Simulation summary

rev-vdW-DF2 predicts that the transition state for diffusion of O into the Al/Ni-terminated NiAl(110) surface (the most weakly bound atom of an adsorbed layer of 5.7 O atoms/nm² (4 per cell), with the others left on the surface, between its most stable site up to 2.15 Å deep and that 2.15 to 4.3 Å deep) has a frozen-host vibration frequency of the oxygen atom for the softer of its two modes transverse to the path of 279 cm⁻¹ and an upper transverse-mode frequency of oxygen in the rigid-lattice approximation of 545 cm⁻¹.
rev-vdW-DF2 gives an interstitial O atom beneath the Rh(100) surface (least strongly bound atom of the O adlayer (5.2 nm⁻², 3 per cell), lowest-energy site at a depth of up to 2.15 Å, other adatoms remaining on the surface) a lowest of the three vibrational frequencies of O (host atoms fixed) of 384 cm⁻¹, a frequency ν of the second stiffest of the three localized O modes with the host held fixed of 521 cm⁻¹ and a highest of the three O normal-mode frequencies in a rigid host of 582 cm⁻¹.